Simulation summary

Formula & Symmetry & Theory & Result \\
\hline
trigonal PuPbLiBr6 & P-31c & r2SCAN+rVV10 & magnitude of m_s(Pu) with SOC 4.63 μ_B; total spin magnetization with SOC 4.86 μB per formula unit \\
Tl2MnV2Se6 & C2/m & r2SCAN+rVV10 & magnitude of m_s(Mn) with SOC 3.65 μ_B; magnitude of m_s(V) with SOC 1.81 μ_B; magnitude of m_s(Se) with SOC 0.13 μ_B; total spin magnetization with SOC 7.03 μB per formula unit \\
berthierite (FeSb2S4) & Pnma & DFT-r2SCAN & magnitude of m_s(Fe) with SOC 3.37 μ_B \\
rhombohedral Cu3BiK2F12 & R-3m & DFT-r2SCAN & magnitude of m_s(Cu) with SOC 0.95 μ_B; total spin magnetization with SOC 3.99 μB per formula unit \\
KZrTe2 & R3m & r2SCAN+rVV10 & magnitude of m_s(Zr) with SOC 0.21 μ_B; total spin magnetization with SOC 0.34 μB per formula unit \\
tetragonal Co4FeHf5 & P4/mmm & DFT-r2SCAN & magnitude of m_s(Hf) with SOC 0.22 μ_B; magnitude of m_s(Fe) with SOC 1.32 μ_B; magnitude of m_s(Co) with SOC 1.39 μ_B; total spin magnetization with SOC 4.20 μB per formula unit \\
monoclinic NpMg2Na3S6 & C2/m & DFT-r2SCAN & magnitude of m_s(Np) with SOC 2.16 μ_B \\
tetragonal ReTl2Br2Cl4 & I4/mmm & r2SCAN+rVV10 & magnitude of m_s(Re) with SOC 1.75 μ_B \\
tetragonal CuTl2KCl5 & I4cm & r2SCAN+U+rVV10 & magnitude of m_s(Cu) with SOC 0.53 μ_B \\
rhombohedral PuY3K3S8 & R-3m & r2SCAN+rVV10 & magnitude of m_s(Pu) with SOC 3.79 μ_B; total spin magnetization with SOC 3.85 μB per formula unit \\
monoclinic PuY2Tl3Te6 & C2/m & r2SCAN+rVV10 & magnitude of m_s(Pu) with SOC 4.81 μ_B \\
rhombohedral NpCd2HgO6 & R3 & DFT-r2SCAN & magnitude of m_s(Np) with SOC 0.98 μ_B \\
monoclinic V2PaTl3Se6 & C2/m & r2SCAN+rVV10 & magnitude of m_s(V) with SOC 2.38 μ_B \\
orthorhombic NiTaRb2S4 & Fddd & r2SCAN+rVV10 & magnitude of m_s(Ni) with SOC 0.82 μ_B; total spin magnetization with SOC 1.00 μB per formula unit \\
orthorhombic UFeCsSe3 & Cmcm & r2SCAN+rVV10 & magnitude of m_s(Fe) with SOC 3.03 μ_B; magnitude of m_s(U) with SOC 2.02 μ_B; total spin magnetization with SOC 1.10 μB per formula unit \\
Ra2YPuO6 & Fm-3m & r2SCAN+U & magnitude of m_s(Pu) with SOC 2.59 μ_B \\